When Sn on the In site in hexagonal Cu$_{5}$In (space group No. 189) (sublattice concentration 1/6) is calculated with DFT (r2SCAN), the substitutional energy is 0.2 eV.
When rhombohedral Y$_{6}$MoO$_{12}$ (space group No. 148) is calculated with DFT (PBEsol), the bulk modulus B is 154 GPa.
We ran HISS on a neutral vacancy on the W sublattice in tetragonal Ti$_{4}$WIn$_{3}$ (space group No. 123) (supercell size: 32 atoms) and found that its electronic DOS in a window of about ±0.4 eV centered on the Fermi energy is 0.486 states/eV per atom.
We ran DFT (LDA) on Ti4RhPd (space group P4/mmm) and found that its electronic DOS in a window of about ±0.2 eV centered on the Fermi energy is 0.710 states/eV per atom.
We ran M05 on P substituting for Sb in Bi3SbS2Te4 (space group Pm) (1 in 4) and found that its computed largest gap near E$_{F}$ is 1.772 eV and its computed energy gap between occupied and unoccupied states is 1.772 eV.
When orthorhombic TiTaMo$_{2}$ (space group No. 63) is calculated with DFT (PBEsol), the lowest q = 0 optical phonon frequency ν$_{opt}$ (minus sign if imaginary) is 127.4 cm^-1.
When Ga substituting for Pt in CrPt4PdP (space group P4/mmm) (1 in 16) is calculated with DFT (PBEsol), the electronic DOS in a window of about ±0.4 eV centered on the Fermi energy is 0.687 states/eV per atom, the spin polarization near the Fermi level is 61.86 %, the net spin magnetization integrated over the cell is 14.81 μ_B and the maximum local spin moment is 3.199 μ_B.
We ran DFT (r2SCAN) on Ag5Al (space group Cmmm) and found that its a-axis lattice constant is 4.059 Å, its cell parameter along the b axis is 12.13 Å and its unit cell dimension c is 4.114 Å.
We ran PBEsol+DMFT on a tetragonal FeCoGa(100) slab (space group No. 107) (thickness t = 7.1 Å) and found that its largest long-lived d-shell local moment in the paramagnetic state is 2.577 μ_B and its largest instantaneous d-shell magnetic moment is 2.759 μ_B.
When a neutral As-on-In antisite (site 3 of 3) in trigonal In$_{3}$Ga$_{3}$As$_{2}$Sb$_{4}$ (space group No. 156) (supercell size: 36 atoms) is calculated with DFT (r2SCAN), the mean outward NN displacement Δr around the defect is -0.010 Å and the max. displacement of host atoms is 0.058 Å.
When orthorhombic TaNbWMo (space group No. 35) is calculated with hybrid DFT (HSE06) (remark: doubtful), the electronic DOS in a window of about ±0.4 eV centered on the Fermi energy is 0.564 states/eV per atom.
We ran r2SCAN+D3(BJ)-ATM on monoclinic In$_{4}$Al$_{7}$GeAs$_{10}$Sb$_{2}$ (space group No. 8) (far configuration) (remark: doubtful: it includes the strain energy of another functional's geometry) and found that its pair interaction energy E$_{int}$ (negative values indicate attraction) is -0.089 eV.
We ran DFT (r2SCAN) on a neutral Ti-on-Zn antisite in tetragonal Ti$_{2}$NbZn (space group No. 139) (supercell size: 36 atoms) and found that its electronic DOS in a window of about ±0.4 eV centered on the Fermi energy is 1.013 states/eV per atom.
When a trigonal Au$_{3}$Ag$_{3}$In$_{2}$(11-20) slab (space group No. 156) (thickness t = 4.4 Å) is calculated with hybrid DFT (HSE06), the computed E$_{gap}$ is 0.0 eV.
We ran r2SCAN+rVV10 on a rhombohedral Ca$_{4}$Ag$_{2}$Ga(10-11) slab (space group No. 166) (thickness t = 8.8 Å) and found that its electronic DOS in a window of about ±0.2 eV centered on the Fermi energy is 0.499 states/eV per atom.
When the (110) surface of Mo5Pt4 (space group I4/mmm) (5.9 Å film) is calculated with DFT (LDA), the work function is 4.5 eV.